Computed values

orthorhombic BaIrO2(010) slab [Cmcm] by r2SCAN => surface energy 0.65 J/m2
cubic ScPt2Zn(111) slab [Fm-3m] by r2SCAN (remark: perhaps lowered by a distortion) => surface energy 1.49 J/m2
orthorhombic Hf3TaO6(001) slab [Cmm2] by r2SCAN => surface energy 1.44 J/m2
tetragonal V3Cu4(001) slab [I4/mmm] by r2SCAN => surface energy 1.82 J/m2
ScMgCu4 [F-43m], (211) surface by r2SCAN => surface energy 1.63 J/m2
monoclinic Pt3Ga2Si4(201) slab [C2/m] by r2SCAN => surface energy 1.04 J/m2
tetragonal La3Al2O7(102) slab [I4/mmm] by r2SCAN => surface energy 1.34 J/m2
tetragonal Ni2Pt9CuZn3Al(101) slab [P4/mmm] by r2SCAN => surface energy 1.59 J/m2
tetragonal CsN3 [I4/mcm], (100) surface by r2SCAN+rVV10 => surface energy 0.26 J/m2
Au2SiS3 [P-1], (010) surface by r2SCAN => surface energy 0.31 J/m2
hexagonal Tl2GeO3(11-20) slab [P63/mmc] by r2SCAN => surface energy 0.19 J/m2
PbSb2O6-type CaSb2O6(11-22) slab [P-31m] by r2SCAN => surface energy 1.17 J/m2